| Compound | Space group | System | Functional | Result | lab value |
|---|---|---|---|---|---|
| Mn<sub>2</sub>Li<sub>6</sub>O<sub>5</sub>F<sub>3</sub> | C2/m, No. 12 | - | r2SCAN+U | density 3.61 g/cm^3; energy above the lowest-energy combination of other phases 17 meV/atom | - |
| RuMg | P4/mmm, No. 123 | - | r2SCAN meta-GGA | density 6.63 g/cm^3; energy above the lowest-energy combination of other phases 279 meV/atom; cohesive energy 3.84 eV atom⁻¹; electronic DOS g(E<sub>F</sub>) 0.62 per eV per atom | - |
| SrNb | P4/nmm | - | r2SCAN meta-GGA | density 3.99 g/cm^3; energy above the lowest-energy combination of other phases 51 meV/atom; cohesive energy 4.06 eV atom⁻¹; electronic DOS g(E<sub>F</sub>) 0.85 per eV per atom | - |
| ZrRhCoTe6 | P-31c, no. 163 | - | r2SCAN+rVV10 | density 6.97 g/cm^3; energy above the lowest-energy combination of other phases 118 meV/atom; cohesive energy 3.99 eV atom⁻¹; electronic DOS g(E<sub>F</sub>) 0.42 per eV per atom | - |
| Cu<sub>2</sub>BaS<sub>2</sub> | Pnma, No. 62 | - | r2SCAN meta-GGA | density 5.67 g/cm^3; energy above the lowest-energy combination of other phases 9 meV/atom; cohesive energy 4.27 eV atom⁻¹ | - |
| MgCu<sub>4</sub>O<sub>5</sub> | C2/c, No. 15 | - | r2SCAN meta-GGA | density 5.99 g/cm^3; energy above the lowest-energy combination of other phases 86 meV/atom; cohesive energy 4.27 eV atom⁻¹ | - |
| FeCsSiO<sub>4</sub> | F-43m, No. 216 | - | r2SCAN+U | density 3.60 g/cm^3 | - |
| NiFeAl2S5 | Cm | - | r2SCAN+rVV10 | density 3.58 g/cm^3; energy above the lowest-energy combination of other phases 22 meV/atom; cohesive energy 4.55 eV atom⁻¹ | - |
| CoMgSb<sub>6</sub> | Pmmm, No. 47 | - | r2SCAN+rVV10 | density 6.33 g/cm^3; energy above the lowest-energy combination of other phases 127 meV/atom; cohesive energy 3.00 eV atom⁻¹; electronic DOS g(E<sub>F</sub>) 0.18 per eV per atom | - |
| V4Si | P42/m | - | r2SCAN meta-GGA | density 5.98 g/cm^3; energy above the lowest-energy combination of other phases 3 meV/atom; cohesive energy 5.09 eV atom⁻¹; electronic DOS g(E<sub>F</sub>) 1.32 per eV per atom | - |
| Mo<sub>2</sub>InO<sub>2</sub> | R-3m, No. 166 | - | r2SCAN meta-GGA | density 8.18 g/cm^3; cohesive energy 5.07 eV atom⁻¹; electronic DOS g(E<sub>F</sub>) 0.312 per eV per atom | - |
| Ga<sub>2</sub>Mg<sub>2</sub>PN<sub>5</sub> | Imm2, No. 44 | - | r2SCAN+rVV10 | density 4.33 g/cm^3; energy above the lowest-energy combination of other phases 156 meV/atom; cohesive energy 4.56 eV atom⁻¹ | - |
| CdSnAs2 | R-3m | - | r2SCAN+rVV10 | density 7.04 g/cm^3; energy above the lowest-energy combination of other phases 133 meV/atom; cohesive energy 2.78 eV atom⁻¹; electronic DOS g(E<sub>F</sub>) 0.54 per eV per atom | CdSnAs2 (chalcopyrite, I-42d): density = 5.71 g/cm³ (298 K) |
| FeMn<sub>3</sub>Zr<sub>2</sub> | Ama2, No. 40 | - | r2SCAN meta-GGA | density 6.96 g/cm^3; energy above the lowest-energy combination of other phases 70 meV/atom; cohesive energy 4.40 eV atom⁻¹; electronic DOS g(E<sub>F</sub>) 0.88 per eV per atom | - |
| Al<sub>2</sub>MgSiO<sub>6</sub> | Pbca, No. 61 | - | r2SCAN meta-GGA | density 3.36 g/cm^3; energy above the lowest-energy combination of other phases 42 meV/atom; cohesive energy 6.21 eV atom⁻¹ | - |
| Au2Ge | Pmma | no spin | r2SCAN meta-GGA | density 13.22 g/cm^3; cohesive energy 3.53 eV atom⁻¹; electronic DOS g(E<sub>F</sub>) 0.238 per eV per atom | - |